Simulation summary

Within r2SCAN+rVV10, a surface O atom (bonded to 3 Al, and to Hf of the adsorbate; 0.2 Å below the adsorbate-free surface's top heavy atom; one of 2 alike) beside the adsorbed product of the step HfCl4 → HfCl3* + Cl* on clean α-Al2O3(0001) (coverage 0.73 per nm²) (remark: the product may have lower forms) is found to have an O-Al bond length (min) of 1.78 Å, a largest bond length d(O–Al) of 2.03 Å and an O–Hf bond length to the adsorbate of 2.09 Å.